Crystal & Symmetry & Method & Result \\
\hline
K3Sc3Se2STe3 & Cm, no. 8 & GGA-PBEsol & incompressibility 39 GPa \\
Ga2AlSb3 & I-4m2 & r2SCAN0 & calculated smallest direct gap 1.762 eV \\